Calculated properties

Compound & System & Functional & Remark & Result \\
\hline
amorphous InGaZnO4 with 6.9 OH per nm² & Cl atom (in Cl3Hf; bonded to Hf; one of 2 alike) of the adsorbed product of the step O-H* + HfCl4 → O-HfCl3* + HCl, coverage 0.86 per nm² & r2SCAN+rVV10 & one small patch, and a learned potential made the glass; the surface is metastable, as it has a lower form; the product may have lower forms & d(Cl–Hf) 2.37 Å; vertical position with respect to the top non-H surface atom prior to adsorption 2.9 Å \\
surface-hydroxylated m-HfO2(001) (7.6 OH_br/nm²) & Cl atom (in Cl3Hf; bonded to Hf, and to Hf of the surface; accepting an H bond from O) of the adsorbed product of the step O-H* + HfCl4 → O-HfCl3* + HCl, areal coverage of 0.95 per square nanometer & r2SCAN+rVV10 & the product may have lower forms & d(Cl–Hf) 2.42 Å; adsorbate–substrate bond distance d(Cl–Hf) 2.87 Å; H···acceptor distance of the hydrogen bond accepted from O 2.38 Å; vertical position with respect to the top non-H surface atom prior to adsorption 1.4 Å \\
O-terminated TiN(111) (1 ML of O on the sites of the next N layer, with H on one third of the O atoms) & Cl atom (bonded to Hf; accepting an H bond from O; one of 4 alike) of intact adsorbed HfCl4, areal coverage of 1.08 per square nanometer & r2SCAN+rVV10 & an idealized termination & d(Cl–Hf) 2.43 Å; H···acceptor distance of the hydrogen bond accepted from O 2.09 Å; vertical position with respect to the top non-H surface atom prior to adsorption 2.6 Å \\
Si(100)-(2×1) with the dangling bond of every dimer atom saturated by one F & Cl atom (in Cl3Hf; bonded to Hf; one of 3 alike) of reacted HfCl4 (split into Cl3FHf (with F from the slab, on F) and Cl (on Si)), areal coverage of 0.85 per square nanometer & r2SCAN+rVV10 & other products may be lower & d(Cl–Hf) 2.31 Å; vertical position with respect to the top non-H surface atom prior to adsorption 2.7 Å \\